First-principles data

CCHCH2CHCCH2CH2CHO/Ru(0001); RPBE//rev-vdW-DF2 (remark: the same calculation in rev-vdW-DF2 missed its lab check); formation energy w.r.t. CH4(g) + H2O(g) + H2(g) 10.08 eV
AlHI/Cu(111); RPBE//rev-vdW-DF2 (remark: the same calculation in rev-vdW-DF2 missed its lab check; an adsorbate has partly split); ΔE_form with Al(s) and HI(g) as reference states -1.15 eV
N on O's site in amorphous Ga-Zn oxide (Ga:Zn = 5:1), at an O site originally bonded to Ga at 1.84 Å, Ga at 1.86 Å, Zn at 2.03 Å, Fermi level at the conduction band minimum, against ½N2 and ½O2; r²SCAN (remark: a learned potential made the glass; not checked against measurements, and a related check on crystals missed; a single hole may be bound too weakly; one site in one model); E_f (q = 0) 4.49 eV
oxygen adatom on oxygen-precovered iridium (111) (7.4 × 10¹⁴ preadsorbed atoms/cm²), surface cell area 1.61 nm²; rev-vdW-DF2 (remark: this method missed its lab check on clean surfaces); energy of formation from H2O(g) and H2(g) 1.14 eV